DFT results

DFT (r2SCAN) predicts that the CsCl-type RuAl(110)/7.9 C atoms per nm²/CsCl-type RuAl(110) junction (stack given from the bottom upwards, close-packed rows aligned) (remark: an idealized interface; a lower structure may exist) has a net charge per unit area of the C from Bader analysis of -6.1 e/nm².